crystal & space group & method & remark & ΔH$_f$ [eV atom⁻¹] & observed \\
\hline
TaTiSi$_2$ & Pmm2 & PET-OMAD-S (machine-learned potential) & doubtful: it relaxed to a cell whose proportions differ from the given one's by over 8% & -0.48 & - \\
NbNaSeS & P$\bar{6}$m2 & DFT (PBE) & doubtful: it includes the strain energy of another functional's geometry & -1.09 & - \\
MgH2 & Pnma & DFT (PBE) & doubtful: it includes the strain energy of another functional's geometry & -0.10 & MgH2 (P42/mnm): formation enthalpy -75.7 kJ/mol, or -0.262 eV/atom (298 K) \\
VNb$_4$N$_5$ & I4/mmm & DFT (PBEsol) & doubtful: it includes the strain energy of another functional's geometry & -1.37 & - \\
ZrTi$_4$N$_5$ & R$\bar{3}$m & DFT (PBE) & doubtful: it includes the strain energy of another functional's geometry & -1.92 & - \\
TiRu2Al & P4/mmm & SevenNet-l3i5 (machine-learned potential) & - & -0.77 & - \\
LiPtSb$_3$ & I4mm & MACE-MPA-0 (machine-learned potential) & doubtful: it includes the strain energy of another functional's geometry & -0.14 & - \\
Sn$_3$CO$_8$ & C2 & DFT (PBEsol) & - & -1.43 & - \\